Calculated properties

wurtzite gallium nitride in No. 186, F–vacancy complex (F(i)–V(Ga)), total magnetic moment 1 μB for q = -1 and 0 μB for q = -2 by DD-r2SCAN (remark: such values missed their lab check) -> FWHM at 0 K of the luminescence from electron capture by a centre of charge -1 0.41 eV, 0 K emission peak width (FWHM) for capture of a VBM hole by the -2 charge state 0.37 eV
diamond cubic silicon in No. 227, Fe–C complex (Fe(i)–C(Si)), spin magnetic moments of 3 and 2 μB in charge states +1 and 0, respectively, metastable in charge state +1 by HISS (remark: the pair isn't bound at some charges; such values missed their lab check) -> FWHM at 0 K of the luminescence from electron capture by a centre of charge +1 0.14 eV, 0 K emission peak width (FWHM) for capture of a VBM hole by the 0 charge state 0.15 eV
alpha-aluminum oxide, vacancy–F complex (V(O)–F(O)), spin magnetic moments of 0 and 1 μB in charge states +3 and +2, respectively, metastable in charge state +2 by r²SCAN (remark: the pair isn't bound at some charges; such values missed their lab check) -> FWHM at 0 K of the luminescence from electron capture by a centre of charge +3 0.75 eV, 0 K emission peak width (FWHM) for capture of a VBM hole by the +2 charge state 0.76 eV
beta-silicon nitride, Ti–C complex (Ti(Si)–C(Si)), spin magnetic moments of 0 and 1 μB in charge states 0 and -1, respectively, metastable in charge state -1 by HISS (remark: such values missed their lab check) -> FWHM at 0 K of the luminescence from electron capture by a centre of charge 0 0.63 eV, 0 K emission peak width (FWHM) for capture of a VBM hole by the -1 charge state 0.62 eV
wurtzite aluminum nitride, Cr replacing Al, total magnetic moment 4 μB for q = -1 and 5 μB for q = -2 by HSE06 (remark: such values missed their lab check) -> 0 K emission peak width (FWHM) for capture of a VBM hole by the -2 charge state 0.51 eV
tetragonal rutile tin dioxide, Ca replacing Sn, total magnetic moment 1 μB for q = -1 and 0 μB for q = -2 by HISS (remark: such values missed their lab check) -> FWHM at 0 K of the luminescence from electron capture by a centre of charge -1 0.55 eV
ferroelectric orthorhombic hafnia, C replacing O, oxygen site having 3 hafnium neighbours, mean distance 2.10 Å, excess of spin-up over spin-down worth 1 μB at charge +1 and 0 μB at charge 0, charge +1 relaxed to a metastable form by DD-r2SCAN (remark: such values missed their lab check) -> FWHM at 0 K of the luminescence from electron capture by a centre of charge +1 0.50 eV, 0 K emission peak width (FWHM) for capture of a VBM hole by the 0 charge state 0.52 eV
cubic indium(III) oxide, vacancy–N complex (V(In)–N(O)), 6-fold O-coordinated In site, mean distance 2.19 Å, total magnetic moment 1 μB for q = +3 and 0 μB for q = +2 by DD-r2SCAN (remark: it has rearranged away from the named sites; one charge is never the lowest (negative U); the same atoms are lower as another defect; such values missed their lab check) -> FWHM at 0 K of the luminescence from electron capture by a centre of charge +3 0.48 eV
zinc-blende ZnTe, Ge replacing Zn, total magnetic moment 1 μB for q = +1 and 0 μB for q = 0 by HSE06 (remark: such values missed their lab check) -> FWHM at 0 K of the luminescence from electron capture by a centre of charge +1 0.16 eV, 0 K emission peak width (FWHM) for capture of a VBM hole by the 0 charge state 0.14 eV
4H-silicon carbide in No. 186, H–vacancy complex (H(i)–V(Si)), Si_h site, net magnetic moment 1 μB when the charge is 0 and 2 μB when it is -1 by HISS (remark: may be a broken-symmetry spin state; the spin is unsure; such values missed their lab check) -> FWHM at 0 K of the luminescence from electron capture by a centre of charge 0 0.31 eV, 0 K emission peak width (FWHM) for capture of a VBM hole by the -1 charge state 0.42 eV
rutile (titanium dioxide), Ru replacing Ti, total magnetic moment 2 μB for q = 0 and 1 μB for q = -1 by r²SCAN (remark: depends on the cell's size; the host also self-traps holes; such values missed their lab check) -> 0 K emission peak width (FWHM) for capture of a VBM hole by the -1 charge state 0.46 eV
cubic yttria in No. 206, Ti replacing Y, 6-fold O-coordinated Y site, mean distance 2.28 Å, total magnetic moment 1 μB for q = 0 and 2 μB for q = -1 by r²SCAN (remark: the host also self-traps holes; such values missed their lab check) -> 0 K emission peak width (FWHM) for capture of a VBM hole by the -1 charge state 0.60 eV